| Compound | Symmetry | Theory | Directionally averaged hole effective mass (harmonic mean) [mₑ] |
|---|---|---|---|
| ScIn4Al3N8 | Pm | r²SCAN | 0.666 |
| rhombohedral PbY2ZrO6 | R32, #155 | GGA-PBE | 2.722 |